Formula  Space group  Method  Result
SnTiS$_4$  P2/m  r2SCAN+rVV10  ρ 3.807 g/cm³; nearest-neighbor distance averaged over all atoms 2.472 Å; cell parameter a 5.827 Å; unit cell dimension b 3.535 Å; c lattice constant 6.243 Å; conventional unit cell angle β 91.09 degrees
NaBaTiBiO6  F-43m  DFT (r2SCAN)  ρ 6.424 g/cm³; nearest-neighbor distance averaged over all atoms 2.154 Å; cell parameter a 8.095 Å; average Ti-site bond length (6 nearest neighbors) 1.961 Å